Computed values

monoclinic ScIn₄N₅(010) slab (space group Cm), 3.5 Å thin film | r2SCAN meta-GGA | surface energy γ 1.34 J/m^2
orthorhombic CsPSSe₂(110) slab (space group Immm), 5.7 Å thin film | r2SCAN meta-GGA | surface energy γ 0.08 J/m^2
rhombohedral Ti₃W₃Al₂(10-10) slab (space group R32), 8.2 Å thin film | HSEsol (remark: doubtful: it includes the strain energy of another functional's geometry) | surface energy γ 2.56 J/m^2
tetragonal CaCuPtGe₂(100) slab (space group I-4m2), 4.2 Å thin film | PET-OMAD-S (machine-learned potential) | surface energy γ 0.94 J/m^2
rhombohedral Mg₈Ag₆Sn(0001) slab (space group R-3), 11.2 Å thin film | HSE06 hybrid DFT (remark: doubtful: it includes the strain energy of another functional's geometry) | surface energy γ 0.77 J/m^2
hexagonal TaMo₃C₂N₂(11-20) slab (space group P-6m2), 5.8 Å thin film | optB88-vdW (remark: doubtful: it includes the strain energy of another functional's geometry) | surface energy γ 3.11 J/m^2
tetragonal Ti₄GeSi(101) slab (space group P4/mcc), 5.8 Å thin film | r2SCAN meta-GGA | surface energy γ 2.10 J/m^2
monoclinic Ti₂W(010) slab (space group P2₁/m), 6.7 Å thin film | r2SCAN+SOC (remark: doubtful: it includes the strain energy of another functional's geometry) | surface energy γ 2.32 J/m^2
orthorhombic Cu₂InSn(001) slab (space group Pmmn), 14.3 Å thin film | DFT-LDA (remark: doubtful: it includes the strain energy of another functional's geometry) | surface energy γ 1.00 J/m^2
NbNiAs (space group Pnma), (001) surface, 7.2 Å film | r2SCAN+rVV10 | surface energy γ 2.14 J/m^2
monoclinic AgMnBr₃(010) slab (space group C2/m), 12.2 Å thin film | r2SCAN meta-GGA | surface energy γ 0.16 J/m^2
tetragonal RbLiWO₄(100) slab (space group I-4), 5.8 Å thin film | HSE06 hybrid DFT | surface energy γ 0.22 J/m^2
monoclinic In₅GaP₆(100) slab (space group C2), 18.5 Å thin film | HSE06 hybrid DFT | surface energy γ 0.69 J/m^2
tetragonal Hf₂TiSi₂(100) slab (space group P4/mbm), 10.1 Å thin film | DFT (PBEsol) | surface energy γ 2.67 J/m^2
WRu2Ga (space group P4/mmm), (110) surface, 6.3 Å film | TM (remark: doubtful: it includes the strain energy of another functional's geometry) | surface energy γ 2.79 J/m^2
CdO (space group Fm-3m), (001) surface, 16.5 Å film | SOGGA | surface energy γ 0.70 J/m^2; vs observed: CdO (Fm-3m): mean surface energy 0.5 J/m² (rough surface enthalpy from heat of dissolution of powder, heat of solution calorimetry)
NiAs-type niobium monosulfide(10-10) slab (space group P6₃/mmc), 14.1 Å thin film | r2SCAN meta-GGA | surface energy γ 0.90 J/m^2
CrMn2Al (space group P4/mmm), (110) surface, 8.0 Å film | r2SCAN meta-GGA (remark: doubtful: it includes the strain energy of another functional's geometry) | surface energy γ 1.51 J/m^2
monoclinic IrSiTe(010) slab (space group P2₁/c), 9.4 Å thin film | DFT (PBEsol) | surface energy γ 1.54 J/m^2
hexagonal Hf₆CuTe₂(10-10) slab (space group P-62m), 13.0 Å thin film | HSE06 hybrid DFT (remark: doubtful: it includes the strain energy of another functional's geometry) | surface energy γ 1.41 J/m^2
Ni3Ge2 (space group R-3m), (10-11) surface, 8.3 Å film | r2SCAN+rVV10 | surface energy γ 1.75 J/m^2
tetragonal Cd₂SnSiP₄(100) slab (space group I-4), 11.5 Å thin film | DFT (PBEsol) | surface energy γ 0.83 J/m^2
tetragonal TaSiP(100) slab (space group P4/nmm), 10.2 Å thin film | HSE06 hybrid DFT (remark: doubtful: it includes the strain energy of another functional's geometry) | surface energy γ 2.19 J/m^2
rhombohedral Ni₃Au₂In₂(0001) slab (space group R-3m), 13.3 Å thin film | r2SCAN meta-GGA | surface energy γ 1.19 J/m^2